PBEsol run on InGaAlP3(11-20) surface in P3m1, thickness t = 4.0 Å finished: IP = 5.67 eV
LDA run on SnGe7 in P3m1, neutral V_{Sn}, 32-atom supercell, Sn-rich conditions (remark: doubtful: it includes the strain energy of another functional's geometry) finished: energy of formation = 1.97 eV
PBE run on MgAlInS4 in Imma finished: mean separation ⟨d⟩ between aluminum and its 6 closest neighbors = 2.471 Å
SevenNet-l3i5 (machine-learned potential) run on Fe4AlGeO8 in F-43m finished: average volume per atom = 10.8 Å^3/atom